DFT results

Experiment gives KClO3 (monoclinic, P21/m) a formation enthalpy of -93.5 kcal/mol (298 K).
Task: estimate the r2SCAN result for K₂(ClO₂)(ClO₄) [P2₁/m].
Answer: formation enthalpy -0.75 eV per atom

Q: What does r2SCAN+U give for CoFeF₆ [P-1]?
A: The formation enthalpy is -2.37 eV per atom.